DFT results

| formula | case | functional | remark | result |
|---|---|---|---|---|
| bare Ru(0001) surface | reaction CCTBA → C12H9Co2O6* + H* (by C-H scission; CCTBA = dicobalt hexacarbonyl tert-butylacetylene), 1.01 nm² supercell | r²SCAN+rVV10 | not checked against measurements | energy of the adsorbed products relative to the separated reactants -7.82 eV |
| amorphous Si₄₀O₄₀N₁₈C₁₀H₁₄ cell representing SiOCN with 11 at.% H | reaction Si-O + H2O → Si-OH + H-O of one molecule with one Si-O bond, lowest value found among bonds of this type | rev-vdW-DF2 on r²SCAN+rVV10 geometries | the same calculation in r2SCAN+rVV10 missed its lab check on reaction energies; the glass is a bond-switching model | ΔrE relative to the infinitely separated molecule and glass, negative if exoergic -0.85 eV |
| elementary step CH₃N(C)CHCH₂N(CH₂)CH₂* → CH₃N(C)CHCH₂* + CH₂NCH₂* on CoAl(110) with mixed Al/Co termination | - | r²SCAN+rVV10//rev-vdW-DF2 | not checked against measurements; the slab's lower magnetic state isn't used | ΔE of reaction with adsorbates at infinite separation -0.51 eV |
| SiHF* → SiF* + H* on the Si-terminated tetragonal MoSi₂(112) surface | - | rev-vdW-DF2 | not checked against measurements; the surface itself rearranges | ΔE of reaction with adsorbates at infinite separation -0.11 eV |
| dissociation of adsorbed SiHF into SiF* and H* on Si-terminated C54 TiSi₂(111) | - | optB88-vdW//rev-vdW-DF2 | not checked against measurements | ΔE of reaction with adsorbates at infinite separation 0.21 eV |
| reaction CH* → C* + H* on Si-terminated PtSi(011) (axes b < a < c) | - | optB88-vdW//rev-vdW-DF2 | not checked against measurements; the surface itself rearranges | ΔE of reaction with adsorbates at infinite separation 0.77 eV |
| decomposition of adsorbed CNH₂ to adsorbed NH₂ and adsorbed atomic carbon over the Mo/N-terminated (001) surface of β-Mo₂N | - | RPBE//rev-vdW-DF2 | not checked against measurements | ΔE of reaction with adsorbates at infinite separation -0.81 eV |
| organosilicate glass (SiCOH) with 25% of the bridging O atoms replaced by CH₂ (Si₃₂C₁₆O₄₈H₃₂ supercell) | reaction Si-O + NH3 → Si-NH2 + H-O of one molecule with one Si-O bond, one site picked for a low-lying product, d(Si–O) = 1.62 Å, ∠Si–O–Si = 131°, attacked Si bound to 4 O, leaving O to 2 Si | r²SCAN on r²SCAN+rVV10 geometries | the same calculation in r2SCAN+rVV10 missed its lab check on reaction energies; the glass is a bond-switching model | ΔrE relative to the infinitely separated molecule and glass, negative if exoergic 0.35 eV |